Calculated properties

1. SiO2 on Si(001) (model 2), Si atom (bonded to 2 O at 1.64 to 1.65 Å and 2 Si at 2.39 to 2.41 Å; 1.6 Å from the defect's centre; 1.4 Å into the Si from the interface) at a regular Si-Si bond with added H (charge -1; 1.6 Å into the Si from the interface) in a stack: r²SCAN ΔSCF on HSE06 geometries (remark: atoms' shifts narrowly missed their lab check; one small model of the interface; the frozen core made Si's shifts 12% too large in test molecules) Si 2p core-level binding-energy shift ΔE$_B$ from the average peak position inside the pristine silicon 0.72 eV